First-principles data

According to SCAN, a neutral Al vacancy (site 2 of 6) in YInAl6N8 (Pm) (32-atom cell, from the pure elements) (remark: doubtful: it includes the strain energy of another functional's geometry) has a formation energy of 8.20 eV. According to rVV10, In5Ga3Se5S3 (P3m1, No. 156) has a computed gap between filled and empty levels of 0.120 eV. According to r2SCAN+rVV10, a CdO(111) slab (Pm-3n, No. 223) (d_slab = 5.4 Å) has a computed smallest direct gap of 1.504 eV. Experimentally, bulk CdO (Fm-3m) has a smallest direct gap of 2.2 eV. According to r2SCAN+rVV10, Fe4Rh5Cu (P4/mmm, No. 123) has a density of states within about 0.2 eV of the Fermi level of 0.388 states/eV per atom, a spin polarisation near the Fermi level of -50.53 % and a largest spin moment on one atom of 3.486 μB. According to PBEsol+D3(BJ), Ag_Zn (site 3 of 5) in MgZn5O6 (Pm, No. 6) (site fraction 1/10) has a net spin moment of the cell of 0.996 μB and a largest spin moment on one atom of 0.287 μB. At the DFT-PBEsol level, As_i× in La4BiAs2 (P2_1/m, No. 11) (28-atom host supercell, chemical potentials taken from the elemental phases) shows a formation energy of -0.71 eV. At the DSH level, F_O (site 3 of 4) in Li2B4O7 (I4_1cd, No. 110) (site fraction 1/28) shows a computed gap between filled and empty levels of 5.048 eV, a net spin moment of the cell of 1 μB and a largest spin moment on one atom of 0.145 μB. At the r2SCAN+rVV10 level, Au substituting for Ru in RuN2 (Pnnm) (1 in 8) shows a density of states within about 0.4 eV of the Fermi level of 0.319 states/eV per atom.